First-principles data

Ba4 Ge1 Sn18 Zn4 [I-43m], temperature: 600, bands: hse06, carriers: holes, doping: 19
functional: AMSET without the carriers' screening of phonons (r2SCAN's bands fitted to HSE06's, with spin-orbit coupling)
fraction of hole scattering due to polar phonons in the pure crystal at 600 K: 78 %
hole POP scattering rate at 600 K (undoped crystal): 67.6 per ps
electrical conductivity σ computed with AMSET for 10¹⁹ cm⁻³ hole doping at 600 K: 51 S/cm
p-type Seebeck coefficient S (10¹⁹ cm⁻³, 600 K, AMSET): 198 uV/K